First-principles data

hydroxylated (101) face of α-cristobalite SiO2 with 4.9 OH nm⁻² present as single silanols, gain peak (mostly the O-H stretch of weakly hydrogen-bonded OH bonded to Si) in the infrared difference spectrum (after less before, reacting groups only, field normal to the surface, 20 cm-1 line width) of the step O-SiMe3* + WF6 → O-WF5* + SiMe3F (earlier: SiMe3(NMe2) binds at O-H and loses NMe2 as HNMe2), 1.6 nm² cell by r²SCAN+rVV10 (remark: such values missed their lab check in r2SCAN+rVV10; the product may have lower forms) => harmonic frequency ω 3755 cm⁻¹
Si(111), with one H on each top Si atom, band of the Hf-N stretch of N bonded to two C and Hf (mixed with the rock of CH3 bonded to C; 2 modes per cell) at the reacting site after the step Si-H* + Hf(NEtMe)4 → Si-Hf(NEtMe)3* + HNEtMe, 1.2 nm² cell by DFT-PBEsol (remark: the product may have lower forms) => ω_harm (intensity-weighted mean) 568 cm⁻¹
hydroxylated m-HfO2(001) (7.6 μ-OH per nm²), band of the bend of OH bonded to two Hf and Mo (the lower in wavenumber of 2 such; one mode per cell) at the reacting site after the step O-H* + MoO2Cl2 → O-MoO2Cl* + HCl, 1.1 nm² cell by rev-vdW-DF2 (remark: such values missed their lab check in r2SCAN+rVV10; the product may have lower forms; less sure, as it couples to atoms that were held) => harmonic frequency ω 584 cm⁻¹
wurtzite GaN (P63mc), Ca on Ga's site next to interstitial F, charge -2, Cs symmetry, local vibrational mode: the highest of 8 found about its light atoms, mostly of atoms other than the defect's F by HSE06 at r²SCAN's lattice (remark: further local modes may be missing) => harmonic frequency ω 821 cm⁻¹
β-Si3N4(0001) with 6.0 NH2 and 6.0 NH per nm², band of the scissor of NH2 bonded to Si (the higher in wavenumber of 2 such; one mode per cell) at the reacting site before the step N-HfCl(NH2)2* + NH3 → N-Hf(NH2)3* + HCl (earlier: HfCl4 binds at N-H and loses Cl as HCl, then NH3 replaces the grafted group's Cl with NH2, releasing HCl (twice)), 1.5 nm² cell by r²SCAN+rVV10 (remark: such values missed their lab check in r2SCAN+rVV10) => harmonic frequency ω 1601 cm⁻¹, harmonic freq. (deuterated, H → D) 1187 cm⁻¹
C-type yttria, pair made of substitutional calcium on the yttrium site and hydrogen at an interstitial site, charge 0, C1 symmetry, local vibrational mode: the 2nd highest of 3, a bend or wag of H across its bond to O by RPBE at r²SCAN's lattice => harmonic frequency ω 939 cm⁻¹
Ru(0001) (clean), band of the symmetric Ru-N stretch of NH2 bonded to two Ru (one mode per cell) at the reacting site after the step NH3 → NH2* + H* (NH3 dissociates at a bond to H), 1.0 nm² cell by rev-vdW-DF2 (remark: such values missed their lab check in r2SCAN+rVV10; the product may have lower forms) => harmonic frequency ω 506 cm⁻¹
2H-molybdenum disulphide (P63/mmc), pair made of substitutional carbon on the sulfur site and substitutional fluorine on the sulfur site, 2H polytype, at the measured lattice, charge -1, Cs symmetry, local vibrational mode: the 2nd highest of 4 by DFT-r2SCAN => harmonic frequency ω 649 cm⁻¹, ω_harm (¹²C → ¹³C at the defect's C) 625 cm⁻¹